Simulation summary

## BeHfSi (space group #194), Si-site Ga (GaSi), 1/24 substitution
HSE06 results
remark: doubtful
ΔE_sub: 0.58 eV